Calculated properties

Within GGA-PBEsol, Ba2Zn(110) surface in I4/mmm (11.5 Å film) is found to have a density of states within about 0.2 eV of the Fermi energy of 1.087 states/eV per atom.
The (010) surface of Zr5FePt2 in Pbam (10.3 Å film) was studied in rMS-RPBEl, where its density of states within about 0.2 eV of the Fermi energy equals 0.901 states/eV per atom.